When the (301) face of B2CrO6 (I-42m, No. 121) (no spin) is calculated with r²SCAN+rVV10, the ionization energy is 7.73 eV.

We ran r²SCAN+rVV10 on the (110) face of half-Heusler RuTeZr and found that its ionization energy is 3.90 eV.

We ran r²SCAN+U on the (110) face of AlO4W (P-421m, No. 113) and found that its ionization energy is 5.35 eV.

We ran r2SCAN on the (101) face of BaGe2O12Sr3Ti2 (P4/mmm, No. 123) and found that its ionization energy is 5.30 eV.

We ran r²SCAN+rVV10 on the (0001) face of β-indium(II) selenide and found that its ionization energy is 5.94 eV.

When the (107) face of Cd8Sb2Te5 (C2/c, No. 15) is calculated with r²SCAN+rVV10, the ionization energy is 5.06 eV.

When the (010) face of GaMg2NaTe4 (Pmn21, No. 31) is calculated with r²SCAN+rVV10, the ionization energy is 5.53 eV.

We ran r2SCAN on the (110) face of Cu2Na4STe2 (Cmcm, No. 63) and found that its ionization energy is 3.98 eV.

We ran r2SCAN on the (110) surface of TiSn2O6 (P42/mnm) and found that its ionization energy is 7.70 eV.

We ran r²SCAN+rVV10 on the (110) face of Na3NbSe4 (Fdd2, No. 43) and found that its ionization energy is 4.67 eV.

When the (110) face of AcO4V (P21/c, No. 14) is calculated with r2SCAN, the ionization energy is 7.14 eV.

We ran r²SCAN+rVV10 on the (10-10) face of AcAt3 (P63/m, No. 176) and found that its ionization energy is 6.15 eV.

When the (131) face of Er2IrNa3S6 (C2/m, No. 12) is calculated with r2SCAN (remark: 4f levels left out), the ionization energy is 4.51 eV.

We ran r2SCAN on the (22-1) face of LaN6ScW2 (C2/c, No. 15) and found that its ionization energy is 5.64 eV.

When the (0001) face of ScTe2Tl (R-3m, No. 166) is calculated with r²SCAN+rVV10, the ionization energy is 3.58 eV.

We ran r2SCAN on the (100) surface of Mg2SiO4 (Fd-3m) and found that its ionization energy is 7.74 eV.